DFT results

We ran rev-vdW-DF2 on the reaction Co(tmeda)Cl2* → Co(CH3N(CH2)CH2CH2N(CH3)CH3)Cl2* + H* on Co/Si-terminated CoSi(100) (tmeda: tetramethylethylenediamine) (remark: this method puts whole depositions too far uphill) and found that its reaction energy at infinite separation of the adsorbed species is 0.44 eV.
When 12.5 cat.% La-doped tetragonal (P42/nmc) ZrO$_2$ with charge-compensating vacancies on 3.12% of the oxygen sites and the dopants filling consecutive cation planes perpendicular to the c axis of the polar phase (Zr$_{28}$La$_4$O$_{62}$ periodic cell, no epitaxial constraint, relaxed lattice) is calculated with DFT (LDA) (remark: not checked against measurements; the tetragonal cell is distorted, and is tetragonal only on average), the mean electronic dielectric constant is 5.43.